At the HSE06+SOC level, the ZnTe0.0625Se0.9375/AlAs heterojunction, pseudomorphic on Ge(110) (remark: this method failed a lab check: barrier for electrons) shows a conduction band offset (AlAs relative to ZnTe0.0625Se0.9375) of 0.149 eV.
At the r2SCAN+rVV10 level, cubic NdZn(100) grown on triclinic Mg2V2O7(001) (remark: this method failed a lab check: work of separation) shows an interface separation energy of 2.58 J m⁻².
At the HSE06+SOC level, the In0.125Al0.4375Ga0.4375Sb/GaSb heterojunction, pseudomorphic on GaSb(001) shows a conduction band offset (GaSb relative to In0.125Al0.4375Ga0.4375Sb) of -0.349 eV, a valence band offset (In0.125Al0.4375Ga0.4375Sb relative to GaSb) of -0.141 eV, a calculated energy gap of In0.125Al0.4375Ga0.4375Sb of 1.079 eV and a calculated energy gap of GaSb of 0.589 eV.
At the r2SCAN level, TiN(001) film on InP(001) substrate, Si on the In site at the interface (incorporated dose: 1.43x10^14 at/cm2) (remark: the Fermi level reaches a band edge; an idealized interface; this method failed its lab check on Si and Ge) shows a Schottky barrier height change for electrons relative to the clean interface of -0.46 eV.
According to r2SCAN+rVV10, hexagonal BaNiO3(10-10) grown on orthorhombic LaCrO3(110) has an interface separation energy of 1.09 J m⁻², a smallest cross-interface atomic separation of 2.59 Å and a dipole potential step across the interface of -1.30 eV.
At the r2SCAN+rVV10 level, Cmc21 Si2N2O(100) on monolayer MoS2 (remark: carriers leaked into the film; an idealized interface; this method failed its lab check) shows a reciprocal of the relaxed-ion interface capacitance per unit area of -6.2 m²/F and an added EOT (electronic + ionic response) of -2.2 Å.
According to r2SCAN+rVV10, hexagonal VP(10-10) grown on trigonal Hf2N2S(0001) (remark: this method failed a lab check: work of separation) has an interface separation energy of 1.43 J m⁻².
At the r2SCAN with HSE06 band edges level, a Lu contact on SiGe(100) shows a φ_Bn of 0.22 eV and a φ_Bp of 0.81 eV.